Simulation summary

formula & symmetry & system & functional & remark & net magnetic moment μ [μ_B/atom] \\
\hline
LaFe4Al8 & I4/mmm & -1.5% biaxial strain in the (001) plane & r2SCAN+rVV10 & - & 0.55 \\
FePtSi & No. 194 & - & DFT-LDA & - & 0.69 \\
tetragonal AgTbLa2 & P4/mmm & - & HSE03 & - & 1.95 \\
VMn$_3$Se$_6$ & No. 148 & biaxially strained by -0.8% in the (0001) plane & GGA-PBEsol & - & 0.89 \\
TiMnCrO$_6$ & No. 149 & - & TASK & not the ground state & 0.56 \\
CaMnWO6 & P312 & - & r²SCAN & - & 0.33 \\
CrCo$_3$S$_6$ & No. 148 & - & GGA-PBEsol & - & 0.07 \\
Cs4IrS4 & C2/m & - & GGA-PBEsol & not the ground state & 0.33 \\